First-principles data

PBEsol predicts that a Se-for-Sn substitution in SnCdP2 chalcopyrite (substituted fraction x = 1/8) has a substitution energy of 2.16 eV.
MACE-MPA-0 (machine-learned potential) predicts that an O-for-S substitution (5-fold site) in Sc3S4 in P-1 (substituted fraction x = 1/16) has a substitution energy of -1.51 eV.
PBEsol gives a Cl-for-F substitution in RaFAt in P4/nmm (substituted fraction x = 1/8) a substitution energy of 2.39 eV.
r2SCAN predicts that a Sn-for-Pb substitution (site 1 of 4) in Pb7S5Se2 in C2/m (substituted fraction x = 1/21) has a substitution energy of 0.60 eV.
PBEsol gives a Rh-for-Fe substitution in B20 FeSi (substituted fraction x = 1/32) (remark: doubtful) a substitution energy of -0.07 eV.
PBEsol gives a Si-for-P substitution in monoclinic BaLiPO4 (substituted fraction x = 1/6) a substitution energy of 2.05 eV.
PET-OMat-S (machine-learned potential) predicts that a Ti-for-Y substitution in ZnRh2Y3Mg3 in P31m (substituted fraction x = 1/9) has a substitution energy of 1.21 eV.
HSE06 gives Si substituting for As (site 4 of 4) in In6GaP3As4 in R3m (1 in 16) (remark: doubtful: it includes the strain energy of another functional's geometry) a substitution energy of 1.93 eV.
PBEsol predicts that Sb substituting for Bi in Pd9CuBi2 in P4/mmm (1 in 4) has a substitution energy of -0.62 eV.
BEEF-vdW gives a Pb-for-In substitution in InZn2AuLa in I-4m2 (substituted fraction x = 1/5) (remark: doubtful: it includes the strain energy of another functional's geometry) a substitution energy of 0.32 eV.
PBEsol predicts that a Co-for-Fe substitution in double perovskite FeCa2SbO6 (substituted fraction x = 1/4) (remark: not the ground state) has a substitution energy of 1.47 eV.
PBEsol gives a Cr-for-P substitution in Ag3PSe4 in Pmn21 (substituted fraction x = 1/4) a substitution energy of 0.00 eV.
r2SCAN+rVV10 gives a Pb-for-Sr substitution in perovskite HfSrS3 in Pnma (substituted fraction x = 1/8) a substitution energy of 3.90 eV.
r2SCAN predicts that Cd substituting for Zn (next to 4 Se) in Hg4Zn2Se3Te3 in P3m1 (1 in 6) has a substitution energy of -0.21 eV.
PET-OMat-S (machine-learned potential) predicts that a vanadium-for-Cu substitution in stannite ZnCu2GeSe4 in I-42m (substituted fraction x = 1/8) has a substitution energy of 0.57 eV.
optB88-vdW predicts that a Hg-for-Ga substitution (site 1 of 3) in Ga4CuAu3Sr2 in C222 (substituted fraction x = 1/12) (remark: doubtful: it includes the strain energy of another functional's geometry) has a substitution energy of 0.56 eV.
PET-OMat-S (machine-learned potential) gives Ta substituting for Sc (site 2 of 3) in LaSc3Zn4 in P4/mmm (1 in 12) a substitution energy of 1.91 eV.
r2SCAN predicts that Ni substituting for Co (11-fold site) in CuCo2Sn2 in P2/c (1 in 12) has a substitution energy of -0.47 eV.
r2SCAN gives B substituting for Si (site 3 of 3) in Si7CGe6 in R3 (1 in 14) a substitution energy of 0.86 eV.
BEEF-vdW gives As substituting for Sb in Cu3SbSe4 in I-42m (1 in 4) a substitution energy of 0.35 eV.
WC predicts that a Cs-for-Rb substitution (6-fold site) in RhRb3H6 in Fm-3m (substituted fraction x = 1/12) (remark: doubtful: it includes the strain energy of another functional's geometry) has a substitution energy of 0.06 eV.
r2SCAN predicts that a Pd-for-Ir substitution in Cu3Au-type Ir3Ti (substituted fraction x = 1/24) has a substitution energy of 0.37 eV.
PBEsol gives Pd substituting for Co in WMoRu5Co in Amm2 (1 in 4) a substitution energy of -0.09 eV.
r2SCAN+D3(BJ)-ATM+SOC gives a Ga-for-In substitution (site 2 of 2) in In4Ag15Au in P4/mmm (substituted fraction x = 1/8) (remark: doubtful: it includes the strain energy of another functional's geometry) a substitution energy of 0.33 eV.